Calculated properties

A C atom (in C6H16HfN2; bonded to 3 H and N; one of 2 alike) of the adsorbed product of the step O-H* + O-Hf(NEtMe)3* → (O)2Hf(NEtMe)2* + HNEtMe (earlier: Hf(NEtMe)4 binds at O-H and loses NEtMe as HNEtMe) on hexagonal La2O3(0001) hydroxylated to 10.0 OH groups/nm² (coverage 0.83 per nm²) was studied in PBEsol ΔSCF on r²SCAN+rVV10 geometries (remark: not checked against measurements; one of several forms of this termination; the surface is metastable, as it has a lower form; the product may have lower forms; a little less sure, as it converged slowly), where its core-level C 1s binding-energy shift (relative to C bonded to 3 H and N in gaseous Hf(NEtMe)4, a mean over 4 such atoms) equals -1.79 eV.
A C atom (in C6H19AlN3; bonded to 3 H and N; C-N 1.48 Å; one of 2 alike) of reacted Al(NMe2)3 (turned into C6H19AlN3 (with H from the slab, on O)) on silicon (100) surface (2×1) whose dimers each carry one hydrogen atom and one OH group, with all the groups on the same side of the row (coverage 0.85 per nm²) was studied in HSE06 ΔSCF on r²SCAN+rVV10 geometries (remark: not checked against measurements; the surface is metastable, as it has a lower form; other products may be lower), where its core-level C 1s binding-energy shift (relative to C bonded to 3 H and N in gaseous Al(NMe2)3) equals 0.14 eV.
A C atom (bonded to H and 2 C; one of 4 alike) of intact adsorbed benzotriazole on Ir(111) surface with a 1/4 ML (2×2) oxygen overlayer in fcc hollow sites (coverage 0.98 per nm²) was studied in RPBE ΔSCF on r²SCAN+rVV10 geometries (remark: not checked against measurements; a charge-transfer final state, so the main line may lie higher), where its core-level C 1s binding-energy shift (relative to C bonded to H and 2 C in gaseous benzotriazole, a mean over 4 such atoms, after adding the adsorbate-free surface's work function) equals -0.66 eV.
Within PBEsol ΔSCF on r²SCAN+rVV10 geometries, a C atom (in C12H14Hf; bonded to H, 2 C and Hf; one of 8 alike) of the adsorbed product of the step O-H* + O-Hf(MeCp)2(OMe)* → (O)2Hf(MeCp)2* + MeOH (earlier: Hf(MeCp)2Me(OMe) binds at O-H and loses Me as CH4) on amorphous SiO2 surface at a coverage of 4.1 OH per nm² (coverage 0.69 per nm²) (remark: not checked against measurements; one small patch, and a learned potential made the glass; the surface is metastable, as it has a lower form; the product may have lower forms) is found to have a core-level C 1s binding-energy shift (relative to C bonded to H, 2 C and Hf in gaseous Hf(MeCp)2Me(OMe), a mean over 4 such atoms) of 0.35 eV.
A C atom (in C2H5Zn; bonded to 2 H, C and Zn) of the adsorbed product of the step ZnEt2 → ZnEt* + Et* on bare, unpassivated (110) InP (coverage 0.68 per nm²) was studied in HSE06 ΔSCF on r²SCAN+rVV10 geometries (remark: not checked against measurements; the product may have lower forms), where its core-level C 1s binding-energy shift (relative to C bonded to 2 H, C and Zn in gaseous ZnEt2) equals -0.65 eV.
A C atom (in C16H41HfN4; bonded to 3 H and C; one of 8 alike) of reacted Hf(NEt2)4 (turned into C16H41HfN4 (with H from the slab, on O)) on hydroxylated monoclinic ZrO2(-111) surface (4.5 bridging OH/nm²) (coverage 0.56 per nm²) was studied in r²SCAN ΔSCF on r²SCAN+rVV10 geometries (remark: not checked against measurements; other products may be lower), where its core-level C 1s binding-energy shift (relative to C bonded to 3 H and C in gaseous Hf(NEt2)4) equals -0.32 eV, its initial-state part of the C 1s shift (relative to C bonded to 3 H and C in gaseous Hf(NEt2)4) equals 0.29 eV and its final-state (screening) part of the C 1s shift (relative to C bonded to 3 H and C in gaseous Hf(NEt2)4) equals -0.61 eV.
A C atom (in C5HF6O2; bonded to O and 2 C) of reacted hexafluoroacetylacetone (enol) (split into C5HF6O2 (on Hf and O) and H (on O)) on bare monoclinic HfO2(001) (coverage 0.95 per nm²) was studied in PBEsol ΔSCF on r²SCAN+rVV10 geometries (remark: not checked against measurements; the surface is metastable, as it has a lower form; other products may be lower), where its core-level C 1s binding-energy shift (relative to C bonded to O and 2 C in gaseous Hhfac, 1.31, 1.36 and 1.52 Å from its heavy neighbours) equals -2.52 eV.
Within RPBE ΔSCF on r²SCAN+rVV10 geometries, a C atom (in CH3Al; bonded to 3 H and Al) of the adsorbed product of the step AlMe2* → AlMe* + Me* (earlier: AlMe3 monomer dissociates at its bond to Me) on bare Al(111) slab (coverage 0.91 per nm²) (remark: not checked against measurements; the product may have lower forms) is found to have a core-level C 1s binding-energy shift (relative to C bonded to 3 H and Al in gaseous AlMe3, after adding the adsorbate-free surface's work function) of -1.73 eV.
A C atom (bonded to 3 H and C) of intact adsorbed EtOH on bare wurtzite ZnO(10-10) surface (coverage 0.75 per nm²) was studied in HSE06 ΔSCF on r²SCAN+rVV10 geometries (remark: not checked against measurements), where its core-level C 1s binding-energy shift (relative to C bonded to 3 H and C in gaseous EtOH) equals -0.44 eV.
A C atom (in C8H13Pt; bonded to 3 H and C) of reacted Pt(MeCp)Me3 (split into C8H13Pt (on Ge and Si) and CH3 (on Si)) on clean, dimerized Si0.5Ge0.5(100) with p(2x2) dimer buckling (coverage 0.82 per nm²) was studied in PBEsol ΔSCF on r²SCAN+rVV10 geometries (remark: not checked against measurements; one random arrangement of the alloy; other products may be lower), where its core-level C 1s binding-energy shift (relative to C bonded to 3 H and C in gaseous Pt(MeCp)Me3) equals -0.66 eV.
Within PBEsol ΔSCF on r²SCAN+rVV10 geometries, a C atom (bonded to 2 H and 2 C; one of 2 alike) of intact adsorbed BuNH2 on bare, unpassivated (100) TiN (coverage 0.86 per nm²) (remark: not checked against measurements; the hole is probably overscreened in this small cell) is found to have a core-level C 1s binding-energy shift (relative to C bonded to 2 H and 2 C in gaseous BuNH2, a mean over 2 such atoms, after adding the adsorbate-free surface's work function) of -1.26 eV.
Within HSE06 ΔSCF on r²SCAN+rVV10 geometries, a C atom (in C12H10Co2O6; bonded to O, C and 2 Co) of reacted dicobalt hexacarbonyl tert-butylacetylene (rearranged) on bare, unpassivated (10-10) AlN (coverage 0.59 per nm²) (remark: not checked against measurements; other products may be lower; less sure, as electrons probably drifted into a level that the hole pulls down) is found to have a core-level C 1s binding-energy shift (relative to C bonded to O and Co in gaseous CCTBA, a mean over 6 such atoms) of -2.42 eV.
A C atom (bonded to 3 H and N; one of 2 alike) of intact adsorbed HNMe2 on bare GaAs(110) (coverage 0.74 per nm²) was studied in HSE06 ΔSCF on r²SCAN+rVV10 geometries (remark: not checked against measurements), where its core-level C 1s binding-energy shift (relative to C bonded to 3 H and N in gaseous HNMe2) equals -0.27 eV.
A C atom (in C2H6Al; bonded to 3 H and Al, and to Ga of the surface) of reacted AlMe3 (split into C2H6Al (on Ga and O) and CH3 (on Ga)) on clean (010) surface of β-Ga2O3 (coverage 0.73 per nm²) was studied in PBEsol ΔSCF on r²SCAN+rVV10 geometries (remark: not checked against measurements; the surface is metastable, as it has a lower form; other products may be lower), where its core-level C 1s binding-energy shift (relative to C bonded to 3 H and Al in gaseous AlMe3) equals 1.14 eV.
A C atom (in C12H27HfO3; bonded to 3 H and C; one of 9 alike) of reacted Hf(OtBu)4 (split into C12H27HfO3 (on O) and C4H9O (on Mo)) on p(2×1)-O/Mo(110) (0.5 ML, threefold hollow) (coverage 0.55 per nm²) was studied in RPBE ΔSCF on r²SCAN+rVV10 geometries (remark: not checked against measurements; other products may be lower), where its core-level C 1s binding-energy shift (relative to C bonded to 3 H and C in gaseous Hf(OtBu)4, after adding the adsorbate-free surface's work function) equals -0.40 eV.
Within PBEsol ΔSCF on r²SCAN+rVV10 geometries, a C atom (bonded to 3 H and Al) of intact adsorbed AlMe2(OiPr) on distorted form of the adsorbate-free c-TaN(100) surface (coverage 0.65 per nm²) (remark: not checked against measurements; the thin slab distorts; the surface is metastable, as it has a lower form; the slab is probably too thin, so it may be 0.4 eV off; the hole is probably overscreened in this small cell) is found to have a core-level C 1s binding-energy shift (relative to C bonded to 3 H and Al in gaseous AlMe2(OiPr), after adding the adsorbate-free surface's work function) of -1.47 eV.
Within PBEsol ΔSCF on r²SCAN+rVV10 geometries, a C atom (bonded to 3 H and N; one of 6 alike) of intact adsorbed ZrCp(NMe2)3 on a-Si3N4 with 4.3 NH2/nm² and 4.3 NH/nm² (coverage 0.86 per nm²) (remark: not checked against measurements; one small patch, and a learned potential made the glass; the surface is metastable, as it has a lower form; partly dissociated, with a bond stretched by over 18%; a bond of the surface opens) is found to have a core-level C 1s binding-energy shift (relative to C bonded to 3 H and N in gaseous ZrCp(NMe2)3) of -0.60 eV.
Within r²SCAN ΔSCF on r²SCAN+rVV10 geometries, a C atom (in a molecule with no bond to the surface; bonded to 3 H and Al; one of 3 alike) of intact adsorbed Al2Me6 on hydroxylated α-Al2O3(0001), with 15.3 bridging OH per nm² (coverage 0.73 per nm²) (remark: not checked against measurements; partly dissociated, with a bond stretched by over 18%) is found to have a core-level C 1s binding-energy shift (relative to C bonded to 3 H and Al in gaseous Al2Me6) of -1.81 eV, an initial-state part of the C 1s shift (relative to C bonded to 3 H and Al in gaseous Al2Me6) of -0.93 eV and a final-state (screening) part of the C 1s shift (relative to C bonded to 3 H and Al in gaseous Al2Me6) of -0.88 eV.
Within r²SCAN ΔSCF on r²SCAN+rVV10 geometries, a C atom (in C5H7O2; bonded to O and 2 C; one of 2 alike) of reacted acetylacetone (enol) (split into C5H7O2 (on Ti) and H (on O)) on bare (110) surface of rutile TiO2 (coverage 0.87 per nm²) (remark: not checked against measurements; other products may be lower) is found to have a core-level C 1s binding-energy shift (relative to C bonded to O and 2 C in gaseous Hacac, C-O 1.25 Å, C-C 1.43 to 1.50 Å) of 0.02 eV, an initial-state part of the C 1s shift (relative to C bonded to O and 2 C in gaseous Hacac, C-O 1.25 Å, C-C 1.43 to 1.50 Å) of 1.72 eV and a final-state (screening) part of the C 1s shift (relative to C bonded to O and 2 C in gaseous Hacac, C-O 1.25 Å, C-C 1.43 to 1.50 Å) of -1.70 eV.
Within r²SCAN ΔSCF on r²SCAN+rVV10 geometries, a C atom (bonded to H, 2 C and Ru; one of 4 alike) of intact adsorbed tricarbonyl(1,3-cyclohexadiene)ruthenium on bare Ru(0001) (coverage 0.99 per nm²) (remark: not checked against measurements; at best metastable, as a reacted form is lower; a charge-transfer final state, so the main line may lie higher) is found to have a core-level C 1s binding-energy shift (relative to C bonded to H, 2 C and Ru in gaseous Ru(chd)(CO)3, a mean over 4 such atoms, after adding the adsorbate-free surface's work function) of -1.55 eV and a final-state (screening) part of the C 1s shift (relative to C bonded to H, 2 C and Ru in gaseous Ru(chd)(CO)3, a mean over 4 such atoms, after adding the adsorbate-free surface's work function) of -2.16 eV.
A C atom (bonded to 4 Si at 1.81 to 1.87 Å; 2.8 Å from the defect's centre; 1.5 Å into the 4H-SiC from the interface at the Si face (0001) of 4H-SiC) at interstitial H (charge -1; 0.7 Å into the amorphous SiO2 from the interface at the Si face (0001) of 4H-SiC) in a stack of SiO2/4H-SiC structure (polar faces) after nitridation was studied in HSE06 ΔSCF (remark: atoms' shifts narrowly missed their lab check; one small model of the interface), where its core-level C 1s binding-energy shift (relative to the same atom without the defect) equals 0.33 eV.
A C atom (in C6H14N; bonded to H, N and 2 C; one of 2 alike) of the adsorbed product of the step SiH3(NiPr2) → SiH3* + NiPr2* on bare Ge(100), with buckled dimers (p(2×2)) (coverage 0.78 per nm²) was studied in HSE06 ΔSCF on r²SCAN+rVV10 geometries (remark: not checked against measurements; the product may have lower forms), where its core-level C 1s binding-energy shift (relative to C bonded to H, N and 2 C in gaseous SiH3(NiPr2)) equals -1.08 eV.
Within PBEsol ΔSCF on r²SCAN+rVV10 geometries, a C atom (bonded to 3 H and N; one of 4 alike) of intact adsorbed SiMe2(NMe2)2 on bare Rh(111) slab (coverage 1.01 per nm²) (remark: not checked against measurements) is found to have a core-level C 1s binding-energy shift (relative to C bonded to 3 H and N in gaseous SiMe2(NMe2)2, after adding the adsorbate-free surface's work function) of -0.19 eV.
Within r²SCAN ΔSCF on r²SCAN+rVV10 geometries, a C atom (in CH3; bonded to 3 H, and to C of the surface) of reacted InMe3 (split into CH3In (on C and Si), CH3 (on Si) and CH3 (on C)) on clean 4H-SiC(11-20) surface (coverage 0.93 per nm²) (remark: not checked against measurements; other products may be lower) is found to have a core-level C 1s binding-energy shift (relative to C bonded to 3 H and In in gaseous InMe3) of 0.58 eV, an initial-state part of the C 1s shift (relative to C bonded to 3 H and In in gaseous InMe3) of 1.97 eV and a final-state (screening) part of the C 1s shift (relative to C bonded to 3 H and In in gaseous InMe3) of -1.39 eV.
A C atom (bonded to 3 C, and to W of the surface) of intact adsorbed benzaldehyde on bare W(110) (coverage 0.88 per nm²) was studied in PBEsol ΔSCF on r²SCAN+rVV10 geometries (remark: not checked against measurements), where its core-level C 1s binding-energy shift (relative to C bonded to 3 C in gaseous benzaldehyde, after adding the adsorbate-free surface's work function) equals -1.30 eV.